DFT results

the reaction Rh(acac)(cod)(g) + 53/4 O2(g) → Rh(s) + 13 CO2(g) + 7 H2(g) + 5/2 H2O(g) (acac: acetylacetonate, cod: 1,5-cyclooctadiene) was studied in rev-vdW-DF2 (remark: this method missed its lab check, putting depositions too far uphill), where its reaction energy without zero-point or thermal corrections equals -52.03 eV, its thermodynamic driving force as ΔG of reaction at 200 °C, each gas at 1 bar equals -57.91 eV, its thermodynamic driving force as ΔG of reaction at 300 °C, each gas at 1 bar equals -58.92 eV and its thermodynamic driving force as ΔG of reaction at 400 °C, each gas at 1 bar equals -59.96 eV.
the reaction 31 NiCp2(g) + 6 Si2Cl6(g) + 49 H2(g) → Ni31Si12(s) + 62 CpH(g) + 36 HCl(g) was studied in r²SCAN+rVV10//rev-vdW-DF2 (remark: this method missed its lab check, putting depositions too far uphill), where its reaction energy without zero-point or thermal corrections equals -9.62 eV, its thermodynamic driving force as ΔG of reaction at 200 °C, each gas at 1 bar equals -18.13 eV, its thermodynamic driving force as ΔG of reaction at 300 °C, each gas at 1 bar equals -20.77 eV and its thermodynamic driving force as ΔG of reaction at 400 °C, each gas at 1 bar equals -23.11 eV.
Within optB88-vdW//rev-vdW-DF2, the reaction B2H6(g) → 2 B(s) + 3 H2(g) (remark: not checked against measurements) is found to have a reaction energy without zero-point or thermal corrections of 0.03 eV, a thermodynamic driving force as ΔG of reaction at 200 °C, each gas at 1 bar of -1.26 eV, a thermodynamic driving force as ΔG of reaction at 300 °C, each gas at 1 bar of -1.46 eV and a thermodynamic driving force as ΔG of reaction at 400 °C, each gas at 1 bar of -1.67 eV.
Within rev-vdW-DF2, the reaction Ru(cod)(CO)3(g) + 2 CH3CH2OH(g) → Ru(s) + 2 CH3CHO(g) + 4 C2H4(g) + 3 CO(g) (cod: 1,5-cyclooctadiene) (remark: this method missed its lab check, putting depositions too far uphill) is found to have a reaction energy without zero-point or thermal corrections of 5.56 eV, a thermodynamic driving force as ΔG of reaction at 200 °C, each gas at 1 bar of 0.20 eV, a thermodynamic driving force as ΔG of reaction at 300 °C, each gas at 1 bar of -0.79 eV and a thermodynamic driving force as ΔG of reaction at 400 °C, each gas at 1 bar of -1.76 eV.
the reaction Ti(CH3)Cl3(g) + Al(CH3)3(g) → TiAl(s) + 1/2 C2H6(g) + 3 CH3Cl(g) was studied in RPBE//rev-vdW-DF2 (remark: this method missed its lab check, putting depositions too far uphill), where its reaction energy without zero-point or thermal corrections equals 3.14 eV, its thermodynamic driving force as ΔG of reaction at 200 °C, each gas at 1 bar equals 2.76 eV, its thermodynamic driving force as ΔG of reaction at 300 °C, each gas at 1 bar equals 2.65 eV and its thermodynamic driving force as ΔG of reaction at 400 °C, each gas at 1 bar equals 2.56 eV.
the reaction Pt(CH3)2(CO)2(g) + SiH3CH3(g) → PtSi(s) + 2 CO(g) + 3/2 H2(g) + 3 CH3(g) was studied in rev-vdW-DF2 (remark: this method missed its lab check, putting depositions too far uphill), where its reaction energy without zero-point or thermal corrections equals 4.85 eV, its thermodynamic driving force as ΔG of reaction at 200 °C, each gas at 1 bar equals 1.53 eV, its thermodynamic driving force as ΔG of reaction at 300 °C, each gas at 1 bar equals 0.94 eV and its thermodynamic driving force as ΔG of reaction at 400 °C, each gas at 1 bar equals 0.35 eV.
the reaction 3 MoH2Cp2(g) + SiH3N(CH3)2(g) → Mo3Si(s) + 6 CpH(g) + CH3NCH2(g) + 2 H2(g) was studied in RPBE//rev-vdW-DF2 (remark: this method missed its lab check, putting depositions too far uphill), where its reaction energy without zero-point or thermal corrections equals -0.41 eV, its thermodynamic driving force as ΔG of reaction at 200 °C, each gas at 1 bar equals -4.15 eV, its thermodynamic driving force as ΔG of reaction at 300 °C, each gas at 1 bar equals -4.93 eV and its thermodynamic driving force as ΔG of reaction at 400 °C, each gas at 1 bar equals -5.69 eV.
conversion of one MoO2I2(g) with 3 HCOOH(g) to Mo(s), releasing 3 CO2(g), 2 H2O(g) and 2 HI(g) was studied in optB88-vdW//rev-vdW-DF2 (remark: this method missed its lab check, putting depositions too far uphill), where its reaction energy without zero-point or thermal corrections equals 0.81 eV, its thermodynamic driving force as ΔG of reaction at 200 °C, each gas at 1 bar equals -1.17 eV, its thermodynamic driving force as ΔG of reaction at 300 °C, each gas at 1 bar equals -1.53 eV and its thermodynamic driving force as ΔG of reaction at 400 °C, each gas at 1 bar equals -1.89 eV.
the reaction 2 Co(EtCp)2(g) + 1/2 Si2Cl6(g) → Co2Si(s) + 23/6 cyclo[C(CHCH3)CHCHCHCH](g) + 7/12 C2H4(g) + 3 HCl(g) was studied in optB88-vdW//rev-vdW-DF2 (remark: this method missed its lab check, putting depositions too far uphill), where its reaction energy without zero-point or thermal corrections equals 5.02 eV, its thermodynamic driving force as ΔG of reaction at 200 °C, each gas at 1 bar equals 0.82 eV, its thermodynamic driving force as ΔG of reaction at 300 °C, each gas at 1 bar equals 0.05 eV and its thermodynamic driving force as ΔG of reaction at 400 °C, each gas at 1 bar equals -0.71 eV.
the reaction WOF4(g) + 4 SiH3CH3(g) → WSi2(s) + 2 SiF2(g) + CO(g) + 15/2 H2(g) + 3 CH3(g) was studied in optB88-vdW//rev-vdW-DF2 (remark: this method missed its lab check, putting depositions too far uphill), where its reaction energy without zero-point or thermal corrections equals 8.09 eV, its thermodynamic driving force as ΔG of reaction at 200 °C, each gas at 1 bar equals 2.04 eV, its thermodynamic driving force as ΔG of reaction at 300 °C, each gas at 1 bar equals 0.97 eV and its thermodynamic driving force as ΔG of reaction at 400 °C, each gas at 1 bar equals -0.11 eV.
the reaction Ni(tmeda)Cl2(g) + 2 SiH4(g) → NiSi(s) + tmeda(g) + SiCl2(g) + 4 H2(g) (tmeda: tetramethylethylenediamine) was studied in RPBE//rev-vdW-DF2 (remark: this method missed its lab check, putting depositions too far uphill), where its reaction energy without zero-point or thermal corrections equals -0.70 eV, its thermodynamic driving force as ΔG of reaction at 200 °C, each gas at 1 bar equals -2.88 eV, its thermodynamic driving force as ΔG of reaction at 300 °C, each gas at 1 bar equals -3.28 eV and its thermodynamic driving force as ΔG of reaction at 400 °C, each gas at 1 bar equals -3.69 eV.
Within r²SCAN+rVV10//rev-vdW-DF2, the reaction 3 CuAl2(s) + Al(CH3)3(g) → Al4C3(s) + 3 CuAl(s) + 9/2 H2(g) (remark: this method missed its lab check, putting depositions too far uphill) is found to have a reaction energy without zero-point or thermal corrections of -0.29 eV, a thermodynamic driving force as ΔG of reaction at 200 °C, each gas at 1 bar of -2.34 eV, a thermodynamic driving force as ΔG of reaction at 300 °C, each gas at 1 bar of -2.60 eV and a thermodynamic driving force as ΔG of reaction at 400 °C, each gas at 1 bar of -2.87 eV.
Within rev-vdW-DF2, the reaction Ir(C2H4)2Cp(g) + 9 (CH3)2NNH2(g) → Ir(s) + 9 CH3NCH2(g) + 9 HCN(g) + 31/2 H2(g) (remark: this method missed its lab check, putting depositions too far uphill) is found to have a reaction energy without zero-point or thermal corrections of 15.54 eV, a thermodynamic driving force as ΔG of reaction at 200 °C, each gas at 1 bar of -5.09 eV, a thermodynamic driving force as ΔG of reaction at 300 °C, each gas at 1 bar of -8.47 eV and a thermodynamic driving force as ΔG of reaction at 400 °C, each gas at 1 bar of -11.90 eV.
the reaction Co(EtCp)2(g) + 2 SiH2Cl2(g) → CoSi2(s) + 2 cyclo[C(CHCH3)CHCHCHCH](g) + H2(g) + 4 HCl(g) was studied in rev-vdW-DF2 (remark: this method missed its lab check, putting depositions too far uphill), where its reaction energy without zero-point or thermal corrections equals 3.41 eV, its thermodynamic driving force as ΔG of reaction at 200 °C, each gas at 1 bar equals 0.50 eV, its thermodynamic driving force as ΔG of reaction at 300 °C, each gas at 1 bar equals -0.03 eV and its thermodynamic driving force as ΔG of reaction at 400 °C, each gas at 1 bar equals -0.57 eV.
the reaction 10/3 IrAl(s) + Ir(Me-amd)(CO)2(g) → 2/3 Al2O3(s) + 2 AlN(s) + 13/3 Ir(s) + 15/4 C(s) + 9/4 CH4(g) (Me-amd: N,N'-dimethylacetamidinate) was studied in r²SCAN+rVV10//rev-vdW-DF2 (remark: this method missed its lab check, putting depositions too far uphill), where its reaction energy without zero-point or thermal corrections equals -10.18 eV, its thermodynamic driving force as ΔG of reaction at 200 °C, each gas at 1 bar equals -10.16 eV, its thermodynamic driving force as ΔG of reaction at 300 °C, each gas at 1 bar equals -10.12 eV and its thermodynamic driving force as ΔG of reaction at 400 °C, each gas at 1 bar equals -10.07 eV.
Within RPBE//rev-vdW-DF2, the reaction Al(CH3CH(CH2)CH3)3(g) + CoCp(CO)2(g) → CoAl(s) + CpH(g) + CH3CH(CH3)CH3(g) + 2 CH3C(CH2)CH3(g) + 2 CO(g) (remark: this method missed its lab check, putting depositions too far uphill) is found to have a reaction energy without zero-point or thermal corrections of 0.44 eV, a thermodynamic driving force as ΔG of reaction at 200 °C, each gas at 1 bar of -2.63 eV, a thermodynamic driving force as ΔG of reaction at 300 °C, each gas at 1 bar of -3.21 eV and a thermodynamic driving force as ΔG of reaction at 400 °C, each gas at 1 bar of -3.79 eV.
Within r²SCAN+rVV10//rev-vdW-DF2, the reaction 4/9 RhAl(s) + AlH(CH3)2(g) → 2/9 Rh2Al5(s) + 1/12 Al4C3(s) + 7/4 CH4(g) (remark: this method missed its lab check, putting depositions too far uphill) is found to have a reaction energy without zero-point or thermal corrections of -1.99 eV, a thermodynamic driving force as ΔG of reaction at 200 °C, each gas at 1 bar of -1.99 eV, a thermodynamic driving force as ΔG of reaction at 300 °C, each gas at 1 bar of -2.01 eV and a thermodynamic driving force as ΔG of reaction at 400 °C, each gas at 1 bar of -2.03 eV.
the reaction 6 Mo(s) + Si2H6(g) → 2 Mo3Si(s) + 3 H2(g) was studied in rev-vdW-DF2 (remark: not checked against measurements), where its reaction energy without zero-point or thermal corrections equals -2.99 eV, its thermodynamic driving force as ΔG of reaction at 200 °C, each gas at 1 bar equals -3.95 eV, its thermodynamic driving force as ΔG of reaction at 300 °C, each gas at 1 bar equals -4.12 eV and its thermodynamic driving force as ΔG of reaction at 400 °C, each gas at 1 bar equals -4.30 eV.
Within r²SCAN+rVV10//rev-vdW-DF2, the reaction Ti(CH3)2Cp2(g) + 2/3 Si3H8(g) → TiSi2(s) + 12/5 CpH(g) + 52/15 H2(g) (remark: this method missed its lab check, putting depositions too far uphill) is found to have a reaction energy without zero-point or thermal corrections of 1.33 eV, a thermodynamic driving force as ΔG of reaction at 200 °C, each gas at 1 bar of -1.37 eV, a thermodynamic driving force as ΔG of reaction at 300 °C, each gas at 1 bar of -1.86 eV and a thermodynamic driving force as ΔG of reaction at 400 °C, each gas at 1 bar of -2.35 eV.
Within optB88-vdW//rev-vdW-DF2, the reaction 3 RhH(PF3)4(g) + 4 SiH4(g) → Rh3Si4(s) + 12 PF3(g) + 19/2 H2(g) (remark: this method missed its lab check, putting depositions too far uphill) is found to have a reaction energy without zero-point or thermal corrections of 0.50 eV, a thermodynamic driving force as ΔG of reaction at 200 °C, each gas at 1 bar of -9.99 eV, a thermodynamic driving force as ΔG of reaction at 300 °C, each gas at 1 bar of -11.95 eV and a thermodynamic driving force as ΔG of reaction at 400 °C, each gas at 1 bar of -13.91 eV.
Within RPBE//rev-vdW-DF2, the reaction 27 Mo(s) + Mo(PhMe)2(g) → 14 Mo2C(s) + 8 H2(g) (remark: this method missed its lab check, putting depositions too far uphill) is found to have a reaction energy without zero-point or thermal corrections of -4.79 eV, a thermodynamic driving force as ΔG of reaction at 200 °C, each gas at 1 bar of -10.72 eV, a thermodynamic driving force as ΔG of reaction at 300 °C, each gas at 1 bar of -11.52 eV and a thermodynamic driving force as ΔG of reaction at 400 °C, each gas at 1 bar of -12.36 eV.
the reaction [AlH(CH3)2]2(g) + 1/2 [NiCl2]2(g) → Ni(s) + Al(CH3)3(g) + Al(CH3)Cl2(g) + H2(g) was studied in optB88-vdW//rev-vdW-DF2 (remark: this method missed its lab check, putting depositions too far uphill), where its reaction energy without zero-point or thermal corrections equals -2.36 eV, its thermodynamic driving force as ΔG of reaction at 200 °C, each gas at 1 bar equals -3.32 eV, its thermodynamic driving force as ΔG of reaction at 300 °C, each gas at 1 bar equals -3.50 eV and its thermodynamic driving force as ΔG of reaction at 400 °C, each gas at 1 bar equals -3.69 eV.
Within r²SCAN+rVV10//rev-vdW-DF2, the reaction 3/2 RuSi(s) + Ru(dmbd)(CO)3(g) → 3/2 SiO2(s) + 5/2 Ru(s) + 13/2 C(s) + 5/2 CH4(g) (dmbd: 2,3-dimethylbutadiene) (remark: this method missed its lab check, putting depositions too far uphill) is found to have a reaction energy without zero-point or thermal corrections of -9.41 eV, a thermodynamic driving force as ΔG of reaction at 200 °C, each gas at 1 bar of -9.59 eV, a thermodynamic driving force as ΔG of reaction at 300 °C, each gas at 1 bar of -9.62 eV and a thermodynamic driving force as ΔG of reaction at 400 °C, each gas at 1 bar of -9.63 eV.
Within optB88-vdW//rev-vdW-DF2, the reaction Ta(CH3O)5(g) + 2 SiH2I2(g) → TaSi2(s) + 5 CO(g) + 15/2 H2(g) + 4 HI(g) (remark: this method missed its lab check, putting depositions too far uphill) is found to have a reaction energy without zero-point or thermal corrections of 13.02 eV, a thermodynamic driving force as ΔG of reaction at 200 °C, each gas at 1 bar of 2.79 eV, a thermodynamic driving force as ΔG of reaction at 300 °C, each gas at 1 bar of 1.08 eV and a thermodynamic driving force as ΔG of reaction at 400 °C, each gas at 1 bar of -0.64 eV.